formula	symmetry	system	functional	result
MgSc2O	R-3m, no. 166	-	r²SCAN+rVV10	mean density of states in a window of roughly ±0.2 eV centred on E_F 0.595 states/eV per atom; Fermi-surface average of v_F 2.922 10⁵ m/s
PtAg3	Pm-3m, no. 221	+2.4% shear strain between [001] and [110]	r²SCAN+rVV10	mean density of states in a window of roughly ±0.2 eV centred on E_F 0.252 states/eV per atom; Fermi-surface average of v_F 9.533 10⁵ m/s; strain energy 1.567 meV per atom; shear stress τ 1.384 GPa
Pt2Cu4Al	R3m, no. 160	-	GGA-PBEsol	V/N 13 Å^3/atom
RbCrVCl6	P-31m, no. 162	-	PET-OMat-S (machine-learned potential)	shear modulus (VRH average) 7.84 GPa; Young's modulus (Voigt–Reuss–Hill average) 20.56 GPa; maximum phonon frequency at Γ (simulation cell) 309.0 cm^-1; energy relative to the ordered P312 structure 11.78 meV per atom; isotropic Poisson ratio (VRH) 0.312; polycrystalline longitudinal sound velocity 3.346 km s⁻¹